DFT results

formula & space group & case & theory & remark & result \\
\hline
SnSb$_{2}$Te$_{4}$ & - & V$_{Te}$[0] defect (6-fold site) in a sheet, relative to the pure elements, supercell of 28 atoms & SCAN & doubtful: it includes the strain energy of another functional's geometry & energy of formation 1.88 eV \\
Ga3As2Sb & P3m1 & (11-20) surface, 8.3 Å film & RPBE & - & EA 3.64 eV \\
tetragonal Ti$_{4}$CN$_{3}$ & P4/mmm, No. 123 & V$_{N}$[0] defect (site 2 of 2), 32-site supercell & LAK & - & mean density of states in a window of roughly ±0.4 eV centred on E$_{F}$ 0.373 states/eV per atom \\
orthorhombic BaH$_{2}$ & - & (0 0 1) surface plane, 11.6 Å thick film & PBEsol & - & EA 1.25 eV \\